Computed values

| compound | space group | method | remark | formation energy [eV/atom] | lab value |
|---|---|---|---|---|---|
| PbZn4S5 | I4/mmm | N12 | - | -0.32 | - |
| C10H10Cl6IN2P | C2/m | SOGGA | doubtful: it includes the strain energy of another functional's geometry | -0.19 | - |
| CsNO2 | P3121, trigonal | HSE06 | - | -0.92 | CsNO2 (Pm-3m): formation enthalpy -85 kcal/mol (298 K) |
| Sn4ZnSeTe4 | R3m, rhombohedral | r2SCAN | - | -0.28 | - |